Computed values

Q: What does r²SCAN on HSE06 geometries give for F on O's site next to P on Si's site in ZrSiO4 (I41/amd) (charge +1, spin 1/2, about Cs symmetry, nucleus: P with 3 O at 1.54 Å, part of the defect and with the most spin) (remark: this charge is never the stable one; the isotropic part lacks core polarization)?
A: The ³¹P Fermi contact hyperfine constant is 2447 MHz and the axial hyperfine parameter b of phosphorus-31 (with A∥ = a + 2b) is 168 MHz.

Q: What does r²SCAN on HSE06 geometries give for In on P's site in zinc-blende InP (F-43m) (charge 0, spin 1, about C3v symmetry, nucleus: P with 4 In at 2.55 to 2.56 Å, 8.37 Å from the atom with the most spin, mean of 6 alike) (remark: the isotropic part lacks core polarization)?
A: The ³¹P Fermi contact hyperfine constant is 10.7 MHz and the axial hyperfine parameter b of phosphorus-31 (with A∥ = a + 2b) is 3.45 MHz.